Simulation summary

transition-state theory on optB88-vdW//r2SCAN+rVV10 gives the reaction Co(CO)3(NO) → Co(CO)3* + NO* at a full inhibitor layer of (dimethylamino)trimethylsilane (bound by SiMe3(NMe2) → SiC5H14N* + ½ H2; 1.9 per nm²) on clean (0001) facet of Ru (1.57 nm² cell, gas at 10 Pa) (remark: not checked against measurements; from a constrained structure, not a true saddle; the inhibitors move aside, over an unknown barrier; the rate leaves out the wait in a deeper state, so may be far too fast; the top may be a constrained point on the way into the layer; with estimated vibrations) a log10(r_net / s⁻¹) per site at 150 °C, competing reactions neglected of -4.4, a log10(r_net / s⁻¹) per site at 250 °C, competing reactions neglected of -3.7 and a log10(r_net / s⁻¹) per site at 350 °C, competing reactions neglected of -3.2.
transition-state theory on r2SCAN+rVV10 gives the reaction [C4H11O3Si]H* + Hf(NMe2)4 → [C4H11O3Si]Hf(NMe2)3* + HNMe2 (Hf(NMe2)4 = tetrakis(dimethylamido)hafnium) at a full inhibitor layer of butyltrihydroxysilane (bound by Si(nBu)(OH)3 → SiC4H11O3* + ½ H2; 5.4 per nm²) on clean (111) facet of Cu (1.48 nm² cell, gas at 10 Pa) (remark: not checked against measurements; from a constrained structure, not a true saddle; the final products' energy is unknown; the reference layer relaxed to a lower form; with estimated vibrations) a log10(r_net / s⁻¹) per site at 150 °C, competing reactions neglected of -55.1, a log10(r_net / s⁻¹) per site at 250 °C, competing reactions neglected of -45.6 and a log10(r_net / s⁻¹) per site at 350 °C, competing reactions neglected of -39.1.
transition-state theory on rev-vdW-DF2//r2SCAN+rVV10 predicts that the reaction O-H* + Co(iPr-amd)2 → O-Co(iPr-amd)* + HiPr-amd (Co(iPr-amd)2 = bis(N,N'-diisopropylacetamidinato)cobalt) at a full inhibitor layer of (dimethylamino)trimethylsilane (bound by SiMe3(NMe2) + H* → SiC3H9* + C2H7N; 2.8 per nm²) on amorphous SiO₂ with 4.1×10¹⁴ OH/cm² (1.45 nm² cell, gas at 10 Pa) (remark: not checked against measurements; a higher saddle may lie on the way; from a constrained structure, not a true saddle; one patch of a glass that a learned potential made; the slab has a lower form; the true top may be higher; with estimated vibrations) has a log10(r_net / s⁻¹) per site at 150 °C, competing reactions neglected of -33.2, a log10(r_net / s⁻¹) per site at 250 °C, competing reactions neglected of -28.2 and a log10(r_net / s⁻¹) per site at 350 °C, competing reactions neglected of -24.7.
r2SCAN+rVV10 predicts that H2 adsorbed on a full inhibitor layer of trimethoxy(propyl)silane (bound by Si(nPr)(OMe)3 + H* → SiC5H13O2* + CH4O; 1.8 per nm²) on TiN(111) with θ(O) = 1 at the next N sites and θ(H) = 1/3 on top of the O (1.62 nm² cell) has a closest H···O contact, H of the molecule to O of the surface of 2.58 Å and a sum of the Bader net atomic charges over the adsorbed molecule of 0.00 e.
HSE06-D3(BJ)//r2SCAN+rVV10 gives the reaction O-[C3H9Si]* + Hf(NMe2)4 → O-Hf(NMe2)3* + [C3H9Si]NMe2 (Hf(NMe2)4 = tetrakis(dimethylamido)hafnium) at a full inhibitor layer of (dimethylamino)trimethylsilane (bound by SiMe3(NMe2) + H* → SiC3H9* + C2H7N; 3.1 per nm²), less one molecule per cell, on hydroxylated monoclinic HfO₂(-111) surface with 2.3 terminal and 2.3 bridging OH groups per nm² (1.31 nm² cell) (remark: not checked against measurements; the reference layer relaxed to a lower form) an energy of the adsorbed products relative to the separated reactants of -0.19 eV and a reaction energy from the separated reactants to the separated products of -1.86 eV.
rev-vdW-DF2//r2SCAN+rVV10 gives the reaction MoF6 → MoF5* + F* at a full inhibitor layer of butanethiol (bound by BuSH → C4H9S* + ½ H2; 6.1 per nm²), less one molecule per cell, on bare W(110) (1.48 nm² cell) (remark: not checked against measurements; an unconfirmed saddle; the inhibitors move aside, over an unknown barrier; the reference layer relaxed to a lower form) a transition-state energy relative to the separated reactants of -2.62 eV, a transition-state energy relative to the adsorbed state of -0.05 eV and a change in transition-state energy on inhibition, inhibited minus uninhibited, most favourable site on each surface of -0.01 eV.
r2SCAN+rVV10 predicts that the reaction O-H* + InCp → O-In* + CpH (InCp = (cyclopentadienyl)indium) at a full inhibitor layer of aniline (bound by aniline + OH* → C6H6N* + H2O; 4.5 per nm²) on amorphous Al₂O₃ with 7.2×10¹⁴ OH/cm² (1.11 nm² cell) (remark: one patch of a glass that a learned potential made; the slab has a lower form) has a net Bader charge of the reacting O atom at the TS of -1.58 e, a net Bader charge of the reacting H atom at the TS of 0.48 e, a net Bader charge of the reacting In atom at the TS of 0.71 e and a net Bader charge of the reacting C atom at the TS of -0.30 e.
transition-state theory on r2SCAN+rVV10 predicts that the reaction C5H13O2Si* + H2 → C5H14O2Si + H* at a full inhibitor layer of trimethoxy(propyl)silane (bound by Si(nPr)(OMe)3 → SiC5H13O2* + CH2O* + ½ H2; 2.0 per nm²) on clean (110) facet of Mo (1.54 nm² cell, gas at 10 Pa) (remark: this method missed its lab check on layers' densities and losses; a lower path may exist; an unconfirmed saddle; the loss may only thin the layer; the saddle may be that of another motion; with estimated vibrations) has a log10(r_net / s⁻¹) per site at 150 °C, competing reactions neglected of -9.5, a log10(r_net / s⁻¹) per site at 250 °C, competing reactions neglected of -6.6, a log10(r_net / s⁻¹) per site at 350 °C, competing reactions neglected of -4.9 and a log10(r_net / s⁻¹) per site at 450 °C, competing reactions neglected of -3.6.
optB88-vdW//r2SCAN+rVV10 predicts that the reaction Mo(NMe2)3* + H2 → MoH(NMe2)2* + HNMe2 on β-Si3N4(0001) with 6.0 OH and 6.0 NH per nm², carrying the product of O-H* + Mo(NMe2)4 → O-Mo(NMe2)3* + HNMe2 (1.50 nm² cell) (remark: not checked against measurements; the precursor's own reaction is doubtful; the slab has a lower form) has a transition-state energy relative to the separated reactants of 1.15 eV, an energy of the adsorbed products relative to the separated reactants of 0.36 eV, a reaction energy from the separated reactants to the separated products of 0.91 eV and a ΔE_des (gaseous product) of 0.55 eV.
transition-state theory on optB88-vdW//r2SCAN+rVV10 (no better than guessing on published processes) gives the initial uptake of (cyclopentadienyl)tris(dimethylamido)hafnium with no inhibitor on bare WC(0001), ending in W versus amorphous SiO2 with 4.1 OH per nm² (precursor at 10 Pa) (remark: r2SCAN+rVV10 missed its lab check on sticking probabilities; first steps on ideal surfaces, not a film's selectivity; one patch of a glass that a learned potential made; the slab has a lower form; this approach missed its lab check on selectivity; uptake on WC(0001) may be too high) an orders of magnitude in uptake-rate ratio, WC(0001) over SiO₂, at 150 °C of 0.0, an orders of magnitude in uptake-rate ratio, WC(0001) over SiO₂, at 250 °C of 0.0 and an orders of magnitude in uptake-rate ratio, WC(0001) over SiO₂, at 350 °C of 0.0.
transition-state theory on optB88-vdW//r2SCAN+rVV10 (no better than guessing on published processes) predicts that the initial uptake of bis(cyclopentadienyl)nickel with no inhibitor on Si(100)-(2×1):H with one H per dimer atom versus amorphous SiO₂ with 4.1 OH nm⁻² (precursor at 10 Pa) (remark: r2SCAN+rVV10 missed its lab check on sticking probabilities; first steps on ideal surfaces, not a film's selectivity; one patch of a glass that a learned potential made; the slab has a lower form; this approach missed its lab check on selectivity) has a log10(uptake rate on H-terminated Si / uptake rate on SiO₂) at 150 °C of -2.8, a log10(uptake rate on H-terminated Si / uptake rate on SiO₂) at 250 °C of -2.5 and a log10(uptake rate on H-terminated Si / uptake rate on SiO₂) at 350 °C of -2.2.
transition-state theory on rev-vdW-DF2//r2SCAN+rVV10 gives H2 adsorbed on amorphous MoO3 with 4.1 OH per nm² (a model of molybdenum's native oxide), carrying the product of O-H* + Ru(EtCp)2 → O-Ru(EtCp)* + EtCpH (1.46 nm² cell, gas at 10 Pa) (remark: not checked against measurements; one patch of a glass that a learned potential made; the reference surface relaxed to a lower form) a lg θeq for molecular adsorption at 250 °C, with no reactions considered of -7.3.